Formula & Symmetry & Case & Method & Bader charge of the As atom in charge state -3 [e] \\
\hline
h-BN & P6₃/mmc & Asᵢ & r²SCAN+rVV10 & -0.76 \\